First-principles data

Formula; Symmetry; System; Method; Remark; Result
reaction WO2Cl2* + H* → WO2Cl* + HCl* on the W(110) surface; -; -; RPBE//rev-vdW-DF2; "this method puts whole depositions too far uphill; a pose with a barely broken bond is lower"; Δ_rE for separately adsorbed species 1.40 eV
free-standing (101) slab of tetragonal (P42/nmc) ZrO2 with 6 cation layers; -; indexed on a 3.6 × 3.6 × 5.2 Å cell, bare, doped with 1 Ge for Zr per 45 Å² cell, dopants in the second cation layer; one-shot HSE06 on r²SCAN+rVV10 orbitals and geometries; not checked against measurements; dopant solution energy (source: rutile GeO2, sink: monoclinic ZrO2) 0.157 eV per Ge
an isolated pair of neutral Be and Tl atoms; -; lowest electronic state found, head-on collision, by centre-of-mass energy; scalar-relativistic CCSD(T); not checked against measurements; r_min at 1000 eV 0.4038 Å
Si-site Al at the commensurate tetragonal MoSi2(110)/TiN(111) heterointerface, Ti-terminated on the TiN side; -; one solute atom per 0.71 nm², matched at 4:9 surface cells, rotated by 0.1°, TiN strained by 0.9% and 0.6%; GGA-PBEsol; "the same calculation in r2SCAN missed its lab check; an idealized interface, with no sites tried inside the TiN; the conductor would break within itself first"; Rice-Wang strengthening energy per solute atom (positive = strengthening, negative = embrittling), solute remaining on the MoSi2 surface -0.30 eV
ZrCl4 + AlH3 → ZrHCl3 + AlH2Cl (gas-phase ligand exchange); -; -; collision-limit rate theory on PW6B95-D3(BJ)//ωB97X-D3(BJ); "not checked against measurements; no saddle was found, and the real rate may be far lower"; "upper bound on log10 k_HPL at 100 °C (k in cm³/molecule/s) -13.3; upper bound on log10 k_HPL at 200 °C (k in cm³/molecule/s) -12.1; upper bound on log10 k_HPL at 300 °C (k in cm³/molecule/s) -11.3; upper bound on log10 k_HPL at 400 °C (k in cm³/molecule/s) -10.8"
reaction Rh(cod)(Cp)* → Rh(cyclo[CCHCHCHCH])(cod)* + H* on Rh(111) precovered with 5.7 NH per nm²; -; 1.57 nm² cell, cod: 1,5-cyclooctadiene; r²SCAN+rVV10//rev-vdW-DF2; "the same calculation in rev-vdW-DF2 missed its lab check on clean surfaces' barriers; any barrier to entering the layer is left out; the slab's lower magnetic state isn't used"; transition-state energy relative to the gas-phase reactant -0.53 eV
polar orthorhombic (Pca21) Hf0.5Zr0.5O2 with Te on 6.25% of the cation sites; -; stress-free, one quasi-random Hf15Zr15Te2O64 cell, uniform polarization reversal with oxygen crossing the cation planes, through Pbcm; LDA; "the same calculation in r2SCAN+rVV10 missed its lab check; real films switch at far lower fields"; "intrinsic switching field from the maximum slope of the energy path, forward 17.3 MV/cm; intrinsic coercive field from max. dE/dP along the path, backward switching 17.5 MV/cm"
clean monoclinic HfO2(-111); -; ordered monolayer of the carboxylic acid C12H22O2 (R-COOH → RCOO* + H*, R = undec-10-enyl, H* on a surface anion), 2.29 molecules per nm², 1 per cell; r²SCAN+rVV10 on rev-vdW-DF2 geometries; not checked against measurements; ΔE_rxn per molecule (vs uncoated surface + gas, negative if favourable) -3.60 eV
hydroxylated α-Al2O3(0001), with 15.3 bridging OH per nm²; -; "O atom (in C5HF6O2, which has no bond to the surface; bonded to C; accepting an H bond from O; one of 2 alike) of reacted hexafluoroacetylacetone (enol) (split into C5HF6O2 (with no bond to the surface) and H (on O)), coverage 0.73 per nm²"; PBEsol ΔSCF on r²SCAN+rVV10 geometries; "its lab check passed, but had no case like this; other products may be lower"; "O 1s XPS peak position on a binding-energy scale zeroed at the adsorbate-free surface's vacuum level and calibrated with one measured line 535.88 eV; XPS chemical shift of O 1s from the substrate component 1.54 eV"
TiN(111) covered by 2/3 ML O + 1/3 ML OH, both on the N sites that continue the bulk lattice; -; "O atom (bonded to C and Hf; accepting an H bond from O; one of 4 alike) of intact adsorbed Hf(OMe)4, coverage 1.08 per nm²"; r²SCAN ΔSCF on r²SCAN+rVV10 geometries; "not checked against measurements; an idealized termination; the hole is probably overscreened in this small cell"; "core-level O 1s binding-energy shift (relative to O bonded to C and Hf in gaseous Hf(OMe)4, after adding the adsorbate-free surface's work function) -0.67 eV; final-state (screening) part of the O 1s shift (relative to O bonded to C and Hf in gaseous Hf(OMe)4, after adding the adsorbate-free surface's work function) -1.35 eV"
bixbyite In2O3; Ia-3; N substituting for O adjacent to F substituting for O, in its lowest form at each charge; HSE06; "the pair may not be bound; not checked against measurements"; "relaxation volume of the defect with charge +2, electron chemical potential at the VBM 5.4 Å^3; trace of the relaxation volume tensor for q = +2, E_F at the CBM 17.3 Å^3; lower bound over defect orientations of the formation energy change per unit tensile biaxial strain in the (001) plane, charge +2, Fermi level at VBM -126 meV/%; maximum dE_f/dε over defect orientations for biaxial tensile strain in the (001) plane, q = +2, E_F at the VBM 64 meV/%; dE_f/dε for uniaxial stress ∥ [110] (ε > 0 in tension, q = +2, E_F = E_VBM, min. over orientations) -70 meV/%; max. dE_f/dε over orientations (uniaxial stress ∥ [110], tensile ε > 0, q = +2, E_F = E_VBM) 52 meV/%"
migration of the H atom deeper into Pd at its (100) surface; -; 1.6 H atoms/nm², from its most stable site on the surface to that up to 2.15 Å deep; rev-vdW-DF2; -; "zero-point-exclusive overall barrier height 0.40 eV; ZPE(TS) − ZPE(IS) -0.01 eV; rate prefactor ν at 300 °C 5.2e+12 s⁻¹"